Computed values

Crystal, Symmetry, Method, Remark, Energy relative to the composition-weighted average of KMg4Bi3 and KZn4Bi3 in their R-3m forms [meV per atom]
KMgZn3Bi3, R3m, DFT (r2SCAN), doubtful: the cell and its end members may not have kept one structure, -11.19